Simulation summary

formula  space group  case  method  remark  result
CH$_{2}$CH* → C$_{2}$H$_{2}$* + H* on Ir(211)  -  -  rev-vdW-DF2  this method missed its lab check  E$_{a}$ from the adsorbed reactant 0.60 eV
bond scission in SiFI* yielding SiF* + I* on hexagonal MoSi$_{2}$(10$\bar{1}$1) terminated by Si atoms  -  -  harmonic transition-state theory on r²SCAN+rVV10//rev-vdW-DF2  the same calculation in rev-vdW-DF2 missed its lab check on barriers; the surface itself rearranges  log10 of the forward rate constant in s⁻¹ at 200 °C 9.1; log10 of the forward rate constant in s⁻¹ at 300 °C 9.7; log10 of the forward rate constant in s⁻¹ at 400 °C 10.1; log10 of the reverse reaction rate per site in s⁻¹ at unit coverages and 300 °C 4.2
F-covered Mo(110) (3.6 F atoms per nm² on the terrace)  -  etch step *MoF3 + *F → MoF4(g) (the Mo is an adatom, and takes F from the terrace), simulation cell with a 1.12 nm² cross-section parallel to the surface  r²SCAN+rVV10  not checked against measurements; the open-shell product is less sure  reaction energy with the separated products as the final state 4.39 eV
H$_{3}$PO$_{4}$-induced splitting of the Si–N bond in a water-solvated silicon nitride cluster (Si(NH$_{2}$)$_{3}$-N(SiH$_{3}$)$_{2}$)  -  associative pathway, 3 additional explicit waters, etchant concentration 1 mol/L  LC-ωPBE-D3(BJ)/SMD//B3LYP-D4  this method missed its lab check; the change with temperature is unreliable; probably overstates the barrier, as another protonated group would leave first; ωB97M-V's Si-N barriers are far below those from measured etch rates  log10(k$_{Eyring}$/s⁻¹) per bond at 80 °C with 1 mol/L etchant 2.9; log10(k$_{Eyring}$/s⁻¹) per bond at 160 °C with 1 mol/L etchant 4.6
CH2CHCH2O adsorbed on Ru(0001)  -  -  rev-vdW-DF2  this method missed its lab check  ΔE$_{f}$ (vs. CH$_{4}$(g), H$_{2}$O(g), H$_{2}$(g)) 1.95 eV
reaction MoHF$_{2}$(g) + e⁻ → MoF$_{2}$⁻(g) + H(g)  -  -  B2GP-PLYP-D3(BJ)//ωB97X-D3(BJ)  not checked against measurements; a ground state's spin is unsure  thermodynamic threshold energy at 0 K 1.25 eV
ReAl$_{6}$  Cmcm  Al–Re vacancy pair  GGA-PBEsol  the same calculation in r2SCAN missed its lab check on diffusion in compounds; a lower path may exist; may depend on the cell's size  activation energy for migration along [100] 3.56 eV; Q$_{a}$ (E$_{f}$ + E$_{m}$), stoichiometric crystal at 300 °C 5.50 eV; migration barrier along the a axis relative to the lowest metastable state on the path 2.95 eV; migration energy E$_{m}$ (∥ b) 3.56 eV; b-axis diffusion activation energy, E$_{f}$ + E$_{m}$, stoichiometric crystal at 300 °C 5.50 eV; migration energy along b, referenced to the lowest-energy metastable state on the migration path 2.95 eV
Cu$_{4}$Hf$_{3}$Ge$_{2}$  P$\bar{6}$2m  r2SCAN-optimized geometry  HSE06 + Boltzmann transport with a constant mean free path  the same calculation in r2SCAN missed its lab check  low-field ordinary Hall constant at 295 K for a field applied along the a direction (positive if hole-like) -7.51 ×10⁻¹⁰ m³/C; ordinary Hall resistivity per unit field ρ$_{H}$/B at 295 K for weak B along c (negative for electron-like conduction) 0.382 ×10⁻¹⁰ m³/C; ordinary R$_{H}$ at 295 K (low-field limit, directional average, negative if electron-like) -4.88 ×10⁻¹⁰ m³/C
strontium–tellurium neutral-atom pair in isolation  -  lowest electronic state identified  scalar-relativistic r²SCAN  -  highest occupied molecular orbital (HOMO) energy at r = 2.2 Å -3.95 eV; highest occupied molecular orbital (HOMO) energy at r = 2.4 Å -4.22 eV; highest occupied molecular orbital (HOMO) energy at r = 2.6 Å -4.15 eV
the first transition state in the aqueous cleavage of the In-N bond of In(OH)F(H2O)-NHIn(OH)2(H2O) (a cluster model of InN) by HF  -  3 further explicit waters, etchant at 1 mol/L, a path on which the metal first binds the new group; at this point: In-F forms and In-O breaks  ωB97M-V/SMD//B3LYP-D4  -  WBI of the In–N bond to the leaving group 0.47; central In atomic charge (IAO) 1.59 e; leaving-nitrogen IAO charge -1.00 e; bond order (Wiberg) of the nascent In–F bond 0.15
CH$_{3}$C(CH$_{2}$)OH* → CH$_{3}$C(CH)OH* + H* on Rh(111)  -  -  r²SCAN+rVV10//rev-vdW-DF2  not checked against measurements; the slab's lower magnetic state isn't used  reaction energy with each species adsorbed separately -0.28 eV
clean p(2×2)-reconstructed Ge(100) surface with asymmetric (buckled) dimers after uptake of 3.1 Br atoms/nm²  -  simulation cell with a 1.28 nm² cross-section parallel to the surface  r²SCAN+rVV10  this method missed its lab check on level shifts  highest occupied energy level in the top half of the slab with respect to vacuum -5.75 eV; lowest unoccupied eigenvalue of the upper half of the slab, aligned to the vacuum level -5.02 eV
one extra H2O molecule (intact or dissociated into two OH groups) in amorphous In-Ga-Zn-O (In:Ga:Zn = 2:3:1)  -  Fermi level at the conduction band minimum, against water vapour  HSE06 (relaxed in HSE06)  a learned potential made the glass; not checked against measurements, and a related check on crystals missed; without dispersion  standard deviation over sites beside voids of the formation energy (charge 0, as two hydroxyls) 0.42 eV
a-HfO$_{2}$ (6.7 OH/nm²)  -  reaction O-H* + Hf(OtBu)4 → O-Hf(OtBu)3* + tBuOH (Hf(OtBu)4 = tetrakis(tert-butoxo)hafnium) at a full inhibitor layer of (dimethylamino)trimethylsilane (bound by SiMe3(NMe2) + H* → SiC3H9* + C2H7N; 2.5 per nm²), less one molecule per cell,, cell footprint 1.19 nm²  r²SCAN+rVV10  not checked against measurements; crowded by its periodic images; one patch of a glass that a learned potential made  ΔE‡ (from the adsorbed state) 1.53 eV
single Pd atom on freestanding 1H-phase MoS$_{2}$ monolayer with two S vacancies on opposite faces at nearest sites  -  adatom at its binding site  r²SCAN+rVV10  -  QTAIM charge of Pd -0.11 e; Hirshfeld moment on Pd 0.00 μB; total magnetisation 0 μB; shortest Pd-Mo distance 2.65 Å
a-InGaZnO$_{4}$ (6.9 OH/nm²)  -  Si atom (bonded to 3 H and N, and to O of the surface) of intact adsorbed SiH3(NMe2), adsorbed at a surface density of 0.86 × 10¹⁴ per cm²  PBEsol ΔSCF on r²SCAN+rVV10 geometries  its lab check passed, but had no case like this; one small patch, and a learned potential made the glass; the surface is metastable, as it has a lower form; partly dissociated, with a bond stretched by over 18%  Si 2p3/2 binding energy (referenced to the vacuum level of the adsorbate-free surface, calibrated to one measured line) 105.66 eV